| formula | case | method | remark | result |
|---|---|---|---|---|
| a regular Si-Si bond near the interface of SiO2 on Si0.5Ge0.5(001) strained to Si | 1.6 Å into the Si0.5Ge0.5 from interface 1, at a site bonded to 1 Ge + 1 O + 2 Si | r²SCAN | one site in one model; one charge is only metastable; the same calculation in HSE06 missed its lab check | ε(+1/0) − E_VBM, Si0.5Ge0.5 -1.56 eV |
| H interstitial near the interface of coherent Si0.5Ge0.5 on Si(001) | 8.1 Å into Si0.5Ge0.5 from interface 1, bonded to 1 Ge + 1 Si at charge +1 and to 1 Si at charge -1 | TASK | one site in one model; the same calculation in HSE06 missed its lab check | ε(+1/-1) − E_VBM, Si0.5Ge0.5 0.15 eV |